DFT results

formula  system  method  remark  result
clean AlN(10-10)  ordered monolayer of the amine C6H7N (R-NH2 → RNH2*, R = phenyl)  BEEF-vdW on rev-vdW-DF2 geometries  this kind of calculation missed its lab check; at one density or more, protons moved, so the layer isn't quite the equation's product  molecular areal density of lowest energy per molecule (candidates 2.59, 3.24 and 4.32) 3.24 molecules/nm²
water attack on the Ge-H bond of the Ge(GeH<sub>3</sub>)<sub>3</sub>-H cluster (model for Ge), aided by H<sub>3</sub>PO<sub>4</sub>, in aqueous solution  with 3 extra water molecules treated explicitly, 1 mol L⁻¹ etchant, direct pathway involving no adduct  PBE0-D3(BJ)/SMD//B3LYP-D4  this method missed its lab check; ωB97M-V's barriers for Ge and SiGe are far above those from measured etch rates  effective activation Gibbs energy at 25 °C (maximum rise above the lowest preceding minimum, reactants included) 150.6 kJ mol⁻¹; log10 k (Eyring, per bond, k in s⁻¹, 25 °C, 1 M etchant) -13.6